Calculated properties

formula, space group, functional, shear elastic modulus [GPa], Young's modulus E [GPa], transverse contraction ratio, calculated density [g cm⁻³], bulk modulus [GPa], universal anisotropy index (5G_V/G_R + K_V/K_R − 6)
AgRuY2C, P4/mmm, r2SCAN, 58.9, 151, 0.28, 6.87, 112, 1.8
GaMoZr2, P4/mmm, r2SCAN, 48.4, 130, 0.34, 7.70, 132, 0.14
SnPd5Ge, P4/mmm, r2SCAN, 61.5, 164, 0.33, 10.7, 164, 0.32
Sr2NiGa, R3m, r2SCAN+rVV10, 6.5, 17.9, 0.39, 4.02, 25.0, 2.1